Computed values

Ba2NiTiO5 (P4/mmm) by r²SCAN+rVV10 => maximum magnetic moment on an individual atom 1.50 μB, magnetization 0.19 T
orthorhombic ScTiO₃ (#62) by r²SCAN+U => maximum magnetic moment on an individual atom 0.66 μB, magnetization 0.22 T, E(lowest non-FM order) − E(FM) 5 meV per magnetic atom
Zr5NiIn2 (I4/mcm) by r²SCAN+rVV10 (remark: the magnetic order is undecided) => maximum magnetic moment on an individual atom 0.32 μB, magnetization 0.00 T, Fermi-level spin polarization magnitude 0.0 %, E(lowest non-FM order) − E(FM) -2 meV per magnetic atom
VOBrCl (C2) by r²SCAN+rVV10 => maximum magnetic moment on an individual atom 0.71 μB, magnetization 0.00 T, E(lowest non-FM order) − E(FM) -10 meV per magnetic atom
cubic CoBe₃ (#221) by r2SCAN meta-GGA => maximum magnetic moment on an individual atom 1.17 μB, magnetization 0.00 T, Fermi-level spin polarization magnitude 0.0 %, E(lowest non-FM order) − E(FM) -72 meV per magnetic atom
Mn2FeB4 (Immm) by r2SCAN meta-GGA => maximum magnetic moment on an individual atom 2.50 μB, magnetization 1.48 T, Fermi-level spin polarization magnitude 14 %, E(lowest non-FM order) − E(FM) 75.7 meV per magnetic atom
rhombohedral NiCo₂TeO₆ (#146) by r²SCAN+U => maximum magnetic moment on an individual atom 2.59 μB, magnetization 0.00 T, E(lowest non-FM order) − E(FM) -15 meV per magnetic atom
rhombohedral Zr₂Tc₃Co (#166) by r2SCAN meta-GGA (remark: the magnetic order is undecided) => maximum magnetic moment on an individual atom 1.56 μB, magnetization 0.21 T, Fermi-level spin polarization magnitude 18 %, E(lowest non-FM order) − E(FM) 9 meV per magnetic atom
hexagonal VNiP (#189) by r2SCAN meta-GGA => maximum magnetic moment on an individual atom 1.29 μB, magnetization 0.53 T, Fermi-level spin polarization magnitude 30 %, E(lowest non-FM order) − E(FM) 11 meV per magnetic atom
tetragonal LaCoN (#131) by r2SCAN meta-GGA => maximum magnetic moment on an individual atom 1.41 μB, magnetization 0.00 T, Fermi-level spin polarization magnitude 0.0 %, E(lowest non-FM order) − E(FM) -8 meV per magnetic atom
triclinic Li₃Pd₂Br₇ (#2) by r²SCAN+rVV10 => maximum magnetic moment on an individual atom 0.99 μB, magnetization 0.00 T, E(lowest non-FM order) − E(FM) -87 meV per magnetic atom
cubic ThFe₂ (#227) by r2SCAN meta-GGA => maximum magnetic moment on an individual atom 2.52 μB, magnetization 0.84 T, Fermi-level spin polarization magnitude 27 %, E(lowest non-FM order) − E(FM) 10 meV per magnetic atom
rhombohedral Ni₃HgGaS₂ (#166) by r2SCAN meta-GGA (remark: the magnetic order is undecided) => maximum magnetic moment on an individual atom 0.23 μB, magnetization 0.00 T, Fermi-level spin polarization magnitude 0.0 %, E(lowest non-FM order) − E(FM) -4 meV per magnetic atom
Cs2ReCl6 (Fm-3m) by r²SCAN+rVV10 => maximum magnetic moment on an individual atom 1.83 μB, magnetization 0.00 T, E(lowest non-FM order) − E(FM) -8 meV per magnetic atom
hexagonal LaCuP (#187) by r²SCAN+rVV10 => maximum magnetic moment on an individual atom 0.19 μB, magnetization 0.12 T, Fermi-level spin polarization magnitude 42 %, E(lowest non-FM order) − E(FM) 20 meV per magnetic atom
Ca2Mn4As3P (C2/m) by r²SCAN+rVV10 => maximum magnetic moment on an individual atom 4.00 μB, magnetization 0.00 T, E(lowest non-FM order) − E(FM) -359 meV per magnetic atom